We ran r2SCAN+rVV10 on HfO2 (amorphous, initially bare) after HCl adsorption to a surface coverage of 0.8 per square nanometer (1.20 nm^2 surface supercell) (remark: one patch of a glass that a learned potential made) and found that its average Bader charge, before surface modification, on surface O atoms that receive 1 added H is -1.26 e, its average Bader charge on surface O atoms with 1 added H, after surface modification is -1.31 e, its mean O–Hf back-bond length before modification, for back bonds that stay intact, surface O bonded to 1 of the added H is 1.986 Å and its post-modification average O–Hf back-bond distance (unbroken bonds) at surface O sites with 1 added H is 2.174 Å.